DFT results

With r²SCAN+rVV10, we obtain for a surface Si atom (bonded to 4 O, and to O of the adsorbate; 3.2 Å below the adsorbate-free surface's top heavy atom) beside intact adsorbed AlMe2(OiPr) on amorphous SiO2 with 4.1 Si-CH3 per nm² (coverage 0.69 per nm²) (remark: one small patch, and a learned potential made the glass) a shortest Si–O bond length of 1.64 Å, a maximum Si–O bond length of 1.87 Å and an interatomic distance of the Si-O bond (substrate to adsorbate) of 1.76 Å.